Computed values

Formula; Space group; lab value; Theory; Remark; Result
monoclinic C3Cr2Ti2; C2/m; -; r2SCAN; -; "shear modulus 138 GPa; Young's modulus E 335 GPa"
ScInN2; Pmc21; -; PBEsol, with HSE06's band energies; -; "magnitude of the Seebeck coefficient at an electron concentration of 10¹⁸ cm⁻³ in that model 320 μV K⁻¹; electron density-of-states effective mass (HSE06) 0.35 m₀"
monoclinic BaO6Sr5; C2/m; -; BSE on r2SCAN; -; "oxygen K-edge XANES linear dichroic signal 0.50 Mb; redshift of the first oxygen K-edge peak from the conduction band onset by the Bethe-Salpeter equation -0.8 eV"
monoclinic F16Mn7; C2/m; -; r2SCAN+U; -; volume per atom 13.3 Å³/atom
monoclinic Al2Ca5; P21/m; -; r2SCAN; -; volume per atom 32.5 Å³/atom
orthorhombic FeZn2; Cmcm; -; r2SCAN; -; volume per atom 13.1 Å³/atom
tetragonal ordered Mg0.5Cd0.5Se; P-4m2; -; HISS; -; "calculated HISS band gap 2.86 eV; calculated HISS minimum direct gap minus fundamental gap 0.00 eV"
CoPt4; I4/mmm; -; r2SCAN; -; formation enthalpy -0.08 eV per atom
rhombohedral Pd3Se2; R32; -; r2SCAN; -; "spin polarization of the current (negative for minority spin) 0.00 %; ωp,min over all directions 3.39 eV; largest principal value of the plasma frequency tensor 3.49 eV; ρ × λ 21.4 10⁻¹⁶ Ω m²; resistivity times electron mean free path along the axis where the product is smallest 21.2 10⁻¹⁶ Ω m²; ρλ along the worst axis 21.9 10⁻¹⁶ Ω m²"
C40 moly disilicide; -; density = 6.32 g/cm³ (β, CrSi2 type); r2SCAN; -; "ρ 6.33 g/cm^3; energy relative to the most stable decomposition products 30 meV atom⁻¹; E_coh per atom 5.43 eV per atom"
orthorhombic Al2GeO5; Cmcm; -; r2SCANh; without LO-TO splitting; ω_max(Γ) 938 cm-1
monoclinic Cl4N3Sb; P21/c; -; r2SCAN+rVV10; -; net spin moment 0.00 μB/atom
tetragonal OsTaZr; P4/nmm; -; r2SCAN; -; bulk modulus K 195 GPa
tetragonal AlCuTe4Zn2; I-42m; -; Boltzmann equation in r2SCAN; -; "relative coherence contribution to the lattice thermal conductivity at 300 K (BTE, r2SCAN) 0.90 %; κL,max/κL,min at 300 K (r2SCAN, BTE) 1.01; lattice thermal conductivity along the least conductive direction at 300 K (r2SCAN) 11.22 W m-1 K-1; average phonon broadening relative to mode frequency at 300 K from the BTE with the r2SCAN functional 1.04 %; mean κ_lat at T = 300 K obtained by solving the phonon Boltzmann equation with r2SCAN force constants 11.26 W m-1 K-1"
pekovite (B2O8Si2Sr); -; -; r2SCAN; -; "shear modulus 63 GPa; Young's modulus E 155 GPa"
hexagonal Sb3Sc4Te; P63/mmc; -; r2SCAN+rVV10; -; calculated bandgap 0.00 eV